DFT results

Ca3Fe2O4Cl2 (I4/mmm, no. 139) was studied in HSE, where its computed band-gap energy equals 0.0 eV.